{"formula": "rock-salt MnO", "sg": "Fm-3m", "xc": "derived from harmonic phonons (r2SCAN+U, with PBE+U's Born charges)", "C_V/V (r2SCAN+U, harmonic, T = 298 K) [MJ/(m³·K)]": 3.25}
{"formula": "gamma-LiFeO2", "xc": "derived from harmonic phonons (r2SCAN+U, with PBEsol+U's Born charges)", "C_V/V (r2SCAN+U, harmonic, T = 298 K) [MJ/(m³·K)]": 3.55}
{"formula": "rhombohedral Li2CuCoO4 (lithium copper cobalt oxide)", "sg": "R-3m", "xc": "derived from harmonic phonons (r2SCAN+U, with PBEsol+U's Born charges)", "C_V/V (r2SCAN+U, harmonic, T = 298 K) [MJ/(m³·K)]": 3.69}
{"formula": "BeNiF6", "sg": "R-3", "xc": "r2SCAN+U", "C_V/V (r2SCAN+U, harmonic, T = 298 K) [MJ/(m³·K)]": 3.46}
{"formula": "monoclinic Li2CrO3 (lithium chromium oxide)", "sg": "C2/c", "xc": "derived from harmonic phonons (r2SCAN+U, with PBEsol+U's Born charges)", "C_V/V (r2SCAN+U, harmonic, T = 298 K) [MJ/(m³·K)]": 2.99}